{"formula": "Al(C2H5)I adsorbed on Al/Cu-terminated θ-CuAl2(101)", "xc": "rev-vdW-DF2", "Al-I bond length within the adsorbate [Å]": 2.67}